Computed values

VNbO4 in P-421m, spins ferromagnetic / DFT-PBEsol / net moment 0.33 μB/atom
Mn2PI in Cm, -3% uniaxial strain along [100] / DFT-PBE / volume 20.0 Å³/atom
ordered Ge$_{0.5}$Si$_{0.5}$O$_2$ in Cmmm, -1.6% uniaxial strain along [100] / GLLB-SC / hole mass (harmonic mean over directions) 1.329 m_e
GeSi9 in R3m / GFN1-xTB (tight binding) / transverse speed of sound in a polycrystal 4.317 km/s / elastic Debye temperature 508.9 K
ordered Ta$_{0.25}$Nb$_{0.75}$P in Pm, +1% uniaxial strain along [001] / DFT-r2SCAN / density of states within about 0.2 eV of the Fermi level 0.643 states/eV per atom
ordered Ba$_{0.5}$Sr$_{0.5}$Pd$_2$Sb$_2$ in C2/m / DFT-PBE / energy of formation -0.77 eV/atom
ordered In$_{0.25}$Ga$_{0.75}$S in P3m1, +3% uniaxial strain along [1-100] / PBE+D3(BJ) / lattice constant a 3.744 Å / lattice constant c 15.47 Å / density 4.073 g/cm³ / mean distance to the nearest neighbour 2.406 Å / shortest distance from Ga to its first shell of neighbours 2.375 Å / longest distance from Ga to its first shell of neighbours 2.619 Å
ordered Hf$_{0.5}$Zr$_{0.5}$SSe in P3m1, +2.4% biaxial strain in the (0001) plane / PBE+D3(BJ) / lattice constant a 3.759 Å / lattice constant c 11.68 Å / density 5.715 g/cm³ / mean distance to the nearest neighbour 2.607 Å / shortest distance from Zr to its first shell of neighbours 2.566 Å / longest distance from Zr to its first shell of neighbours 2.707 Å